Relaxed structures from a DFT study of these cases:
- the reaction Ni* + THF(g) → Ni(THF)* at the added Ni atom (originally bonded to 4 Cl) on NiCl2(10-14) with one added NiCl2 unit
- the reaction Ni(THF)* + 2 Cl* → NiCl2(THF)(g) at the added Ni atom (originally bonded to 4 Cl) on NiCl2(10-14) with one added NiCl2 unit
- the reaction Ni* + 2 Cl* → NiCl2(g) at the added Ni atom (originally bonded to 4 Cl) on NiCl2(10-14) with one added NiCl2 unit
- the reaction Ni* + 2 Cl* + THF(g) → NiCl2(THF)(g) at the added Ni atom (originally bonded to 4 Cl) on NiCl2(10-14) with one added NiCl2 unit
- the etch reaction NiCl2(s) + THF(g) → NiCl2(THF)(g) of bulk NiCl2 (R-3m)
- the added Ni atom (originally bonded to 4 Cl) carrying 1 THF on NiCl2(10-14) with one added NiCl2 unit

They can include metastable forms and reference structures, such as a clean host or a free molecule. Learned potentials proposed many of the starting structures, and made any amorphous part.

A slab (C4Cl50H8Ni25O, net moment 50 μB), relaxed in r2SCAN+rVV10 with the first 18 atoms held:
88
Lattice="12.4831 0 0 -4.6805 11.5724 0 0 0 30" pbc="T T F"
Cl 9.55 1.821 6
Cl 6.689 3.749 6
Cl 3.828 5.678 6
Cl 0.968 7.607 6
Cl -1.893 9.536 6
Cl 7.73 11.464 6
Cl 4.924 1.132 6.312
Cl 2.064 3.06 6.312
Cl -0.797 4.989 6.312
Cl 8.825 6.918 6.312
Cl 5.965 8.847 6.312
Cl 3.104 10.775 6.312
Ni 7.295 1.563 6.384
Ni 4.435 3.492 6.384
Ni 1.574 5.42 6.384
Ni -1.287 7.349 6.384
Ni 8.336 9.278 6.384
Ni 5.475 11.207 6.384
Cl 2.515 0.641 8.747
Ni 4.866 1.043 8.715
Cl 7.225 1.454 8.702
Ni 2 2.971 8.717
Cl 4.36 3.383 8.701
Ni -0.857 4.902 8.731
Cl 1.5 5.313 8.703
Cl 6.418 6.428 8.749
Ni 8.769 6.827 8.723
Cl -1.357 7.243 8.704
Cl 3.552 8.355 8.749
Ni 5.905 8.757 8.712
Cl 8.264 9.169 8.7
Ni 3.044 10.686 8.715
Cl 5.402 11.099 8.702
Cl -0.353 2.576 8.761
Cl 9.282 4.504 8.772
Cl 0.694 10.284 8.752
Cl 0.122 0.15 11.141
Ni 2.476 0.576 11.13
Cl 4.818 0.976 11.102
Cl 1.957 2.899 11.104
Cl -0.896 4.839 11.13
Ni 6.37 6.361 11.136
Cl 8.719 6.771 11.116
Ni 3.508 8.287 11.135
Cl 5.86 8.684 11.099
Ni 0.652 10.22 11.141
Cl 2.998 10.614 11.1
Cl 9.736 2.122 11.233
Ni -0.401 2.502 11.154
Cl 6.87 4.036 11.156
Ni 9.234 4.439 11.177
Cl 4.009 5.948 11.161
Cl 1.15 7.878 11.187
Cl -1.707 9.804 11.171
Ni 0.064 0.05 13.449
Cl -0.409 2.36 13.543
Ni 6.783 3.899 13.466
Ni 3.933 5.844 13.476
Ni 1.099 7.802 13.514
Cl 3.472 8.21 13.542
Ni -1.747 9.718 13.488
Cl 0.608 10.155 13.545
Cl 2.424 0.491 13.552
Cl 9.138 4.378 13.586
Cl 6.303 6.276 13.556
Cl 5.527 11.238 13.569
Cl 7.34 1.694 13.721
Ni 9.66 2.038 13.667
Cl 4.527 3.66 13.863
Cl 1.686 5.609 13.893
Cl -1.159 7.545 13.916
Cl 8.461 9.455 13.888
H 6.15 8.468 15.486
Ni 4.627 11.242 15.735
Cl 9.86 1.84 16.01
C 6.162 8.829 16.515
O 6.21 10.289 16.453
H 8.265 8.383 16.633
Cl 2.924 10.249 16.556
H -4.444 11.177 16.827
H 5.236 8.55 17.021
C 7.401 8.445 17.296
C 7.184 10.809 17.403
H 7.279 7.487 17.801
H 11.404 0.066 17.937
C 7.547 9.618 18.269
H 8.551 9.707 18.682
H 6.839 9.522 19.094

A slab (C4Cl50H8Ni25O, net moment 50 μB), relaxed in r2SCAN+rVV10 with the first 18 atoms held:
88
Lattice="12.4831 0 0 -4.6805 11.5724 0 0 0 30" pbc="T T F"
Cl 9.55 1.821 6
Cl 6.689 3.749 6
Cl 3.828 5.678 6
Cl 0.968 7.607 6
Cl -1.893 9.536 6
Cl 7.73 11.464 6
Cl 4.924 1.132 6.312
Cl 2.064 3.06 6.312
Cl -0.797 4.989 6.312
Cl 8.825 6.918 6.312
Cl 5.965 8.847 6.312
Cl 3.104 10.775 6.312
Ni 7.295 1.563 6.384
Ni 4.435 3.492 6.384
Ni 1.574 5.42 6.384
Ni -1.287 7.349 6.384
Ni 8.336 9.278 6.384
Ni 5.475 11.207 6.384
Cl 2.512 0.642 8.746
Ni 4.866 1.043 8.713
Cl 7.226 1.454 8.702
Ni 1.999 2.97 8.719
Cl 4.36 3.383 8.7
Ni -0.858 4.901 8.732
Cl 1.499 5.311 8.703
Ni 8.768 6.826 8.723
Cl -1.358 7.242 8.704
Cl 3.554 8.353 8.748
Ni 5.905 8.756 8.712
Cl 8.263 9.169 8.7
Cl 0.694 10.283 8.746
Ni 3.044 10.685 8.712
Cl 5.402 11.097 8.702
Cl -0.353 2.575 8.765
Cl 9.282 4.501 8.773
Cl 6.416 6.428 8.751
Cl 0.122 0.154 11.15
Ni 2.477 0.578 11.13
Cl 4.82 0.976 11.097
Cl 1.958 2.902 11.107
Cl -0.898 4.838 11.132
Ni 6.371 6.362 11.14
Cl 8.719 6.771 11.116
Ni 3.507 8.288 11.133
Cl 5.859 8.685 11.102
Ni 0.651 10.219 11.134
Cl 2.999 10.613 11.097
Cl 9.74 2.119 11.235
Ni -0.399 2.503 11.162
Cl 6.868 4.038 11.156
Ni 9.233 4.437 11.178
Cl 4.01 5.95 11.168
Cl 1.154 7.875 11.181
Cl -1.706 9.806 11.161
Ni 0.078 0.052 13.46
Cl 2.433 0.496 13.546
Ni 6.783 3.896 13.465
Ni 3.936 5.845 13.483
Ni 1.093 7.802 13.507
Cl 3.466 8.218 13.55
Ni -1.743 9.719 13.478
Cl 0.606 10.153 13.532
Cl -0.415 2.359 13.556
Cl 9.133 4.372 13.588
Cl 6.302 6.279 13.564
Cl 5.536 11.226 13.579
Cl 7.336 1.683 13.693
Ni 9.658 2.034 13.669
Cl 4.53 3.661 13.871
Cl 1.69 5.612 13.902
Cl -1.159 7.539 13.9
Cl 8.475 9.453 13.865
H 5.791 8.734 15.191
Ni 4.47 11.259 15.659
Cl 9.801 1.823 16.01
C 6.081 8.851 16.233
H 7.139 8.596 16.338
Cl 2.671 10.472 16.505
O 5.953 10.264 16.562
H 4.191 8.021 16.856
C 5.205 8.128 17.242
H 5.6 7.137 17.464
C 5.947 10.314 18.016
H 6.994 10.315 18.333
H 5.48 11.254 18.301
C 5.204 9.059 18.478
H 4.182 9.302 18.764
H 5.707 8.609 19.332

A slab (C4Cl50H8Ni25O, net moment 50 μB), relaxed in r2SCAN+rVV10 with the first 18 atoms held:
88
Lattice="12.4831 0 0 -4.6805 11.5724 0 0 0 30" pbc="T T F"
Cl 9.55 1.821 6
Cl 6.689 3.749 6
Cl 3.828 5.678 6
Cl 0.968 7.607 6
Cl -1.893 9.536 6
Cl 7.73 11.464 6
Cl 4.924 1.132 6.312
Cl 2.064 3.06 6.312
Cl -0.797 4.989 6.312
Cl 8.825 6.918 6.312
Cl 5.965 8.847 6.312
Cl 3.104 10.775 6.312
Ni 7.295 1.563 6.384
Ni 4.435 3.492 6.384
Ni 1.574 5.42 6.384
Ni -1.287 7.349 6.384
Ni 8.336 9.278 6.384
Ni 5.475 11.207 6.384
Ni 4.866 1.046 8.715
Cl 7.227 1.458 8.702
Ni 1.997 2.97 8.721
Cl 4.36 3.383 8.7
Ni -0.862 4.893 8.726
Cl 1.498 5.308 8.702
Cl 6.412 6.435 8.75
Ni 8.765 6.824 8.719
Cl -1.36 7.236 8.701
Cl 3.557 8.363 8.749
Ni 5.907 8.763 8.716
Cl 8.265 9.17 8.701
Cl 0.703 10.29 8.746
Ni 3.053 10.693 8.715
Cl 5.409 11.104 8.703
Cl 2.511 0.643 8.755
Cl -0.354 2.565 8.771
Cl 9.275 4.494 8.767
Ni 2.478 0.581 11.14
Cl 4.825 0.978 11.103
Cl 1.965 2.904 11.11
Cl -0.904 4.836 11.117
Ni 6.367 6.37 11.14
Cl 8.715 6.768 11.105
Ni 3.511 8.295 11.136
Cl 5.857 8.697 11.107
Cl -1.686 9.812 11.132
Ni 0.663 10.224 11.13
Cl 3.007 10.622 11.107
Cl 0.134 0.166 11.239
Ni -0.4 2.498 11.166
Cl 6.859 4.041 11.151
Ni 9.226 4.433 11.168
Cl 4.005 5.957 11.165
Cl 1.156 7.879 11.161
Cl 9.732 2.105 11.265
Ni -1.751 9.671 13.43
Cl -0.408 2.44 13.535
Ni 6.775 3.923 13.463
Ni 3.939 5.855 13.483
Ni 1.09 7.773 13.479
Cl 0.604 10.123 13.547
Ni 0.134 0.097 13.63
Cl 2.488 0.476 13.574
Cl 9.128 4.414 13.567
Cl 6.292 6.29 13.555
Cl 3.452 8.214 13.555
Cl 7.336 1.728 13.743
Ni 9.645 2.083 13.695
Cl 8.468 9.4 13.703
Cl 5.591 11.29 13.803
Cl 4.52 3.667 13.871
Cl 1.686 5.592 13.88
Cl -1.164 7.501 13.869
O 0.094 0.23 15.877
H 1.602 1.641 16.065
Cl 9.802 2.062 16.056
H -2.846 10.714 16.123
Ni 5.82 11.501 16.085
H -0.064 2.287 16.155
C 0.6 1.492 16.473
H 8.13 9.829 16.485
C -3.82 10.765 16.613
Cl 5.488 9.958 17.509
C 0.594 1.2 17.955
C -3.725 11.273 18.047
H -0.402 1.381 18.362
H -2.716 11.121 18.429
H 1.298 1.839 18.485
H 8.059 10.742 18.689

A slab (C4Cl50H8Ni25O, net moment 50 μB), relaxed in r2SCAN+rVV10 with the first 18 atoms held:
88
Lattice="12.4831 0 0 -4.6805 11.5724 0 0 0 30" pbc="T T F"
Cl 9.55 1.821 6
Cl 6.689 3.749 6
Cl 3.828 5.678 6
Cl 0.968 7.607 6
Cl -1.893 9.536 6
Cl 7.73 11.464 6
Cl 4.924 1.132 6.312
Cl 2.064 3.06 6.312
Cl -0.797 4.989 6.312
Cl 8.825 6.918 6.312
Cl 5.965 8.847 6.312
Cl 3.104 10.775 6.312
Ni 7.295 1.563 6.384
Ni 4.435 3.492 6.384
Ni 1.574 5.42 6.384
Ni -1.287 7.349 6.384
Ni 8.336 9.278 6.384
Ni 5.475 11.207 6.384
Ni 4.866 1.045 8.717
Cl 7.227 1.459 8.703
Ni 1.996 2.969 8.723
Cl 4.358 3.381 8.701
Ni -0.862 4.895 8.727
Cl 1.496 5.309 8.703
Ni 8.766 6.825 8.721
Cl -1.36 7.238 8.701
Ni 5.907 8.763 8.719
Cl 8.264 9.17 8.703
Cl 0.704 10.291 8.749
Ni 3.053 10.693 8.718
Cl 5.41 11.102 8.705
Cl 2.51 0.642 8.761
Cl -0.354 2.565 8.775
Cl 9.276 4.497 8.767
Cl 6.413 6.437 8.752
Cl 3.557 8.363 8.753
Ni 2.478 0.58 11.146
Cl 4.827 0.978 11.105
Cl 1.964 2.905 11.113
Cl -0.907 4.839 11.12
Ni 6.368 6.371 11.145
Cl 8.716 6.769 11.108
Ni 3.512 8.295 11.14
Cl 5.857 8.696 11.113
Cl -1.685 9.811 11.135
Ni 0.664 10.225 11.134
Cl 3.008 10.623 11.112
Ni -0.402 2.5 11.17
Cl 6.859 4.045 11.155
Ni 9.226 4.435 11.172
Cl 4.007 5.958 11.169
Cl 1.158 7.88 11.163
Cl 0.133 0.166 11.251
Cl 9.73 2.109 11.271
Ni -1.75 9.674 13.433
Cl -0.411 2.447 13.537
Ni 6.774 3.929 13.47
Ni 3.936 5.854 13.486
Ni 1.089 7.773 13.482
Ni 0.135 0.103 13.64
Cl 2.495 0.476 13.575
Cl 9.126 4.42 13.573
Cl 6.291 6.29 13.564
Cl 3.45 8.212 13.559
Cl 0.606 10.122 13.552
Cl 7.336 1.736 13.748
Ni 9.646 2.09 13.706
Cl 8.469 9.403 13.712
Cl 5.589 11.295 13.816
Cl 4.518 3.667 13.876
Cl 1.683 5.591 13.884
Cl -1.164 7.5 13.862
O 0.105 0.248 15.874
H 1.604 1.673 16.047
Cl 9.8 2.076 16.061
H -0.067 2.304 16.149
H -2.849 10.702 16.091
Ni 5.83 11.521 16.099
C 0.606 1.516 16.464
H 8.123 9.856 16.518
C -3.805 10.783 16.611
Cl 5.511 10.158 17.699
C 0.614 1.225 17.944
C -3.652 11.315 18.032
H -0.389 1.367 18.351
H -2.618 11.205 18.357
H 1.296 1.889 18.473
H -4.294 10.77 18.721
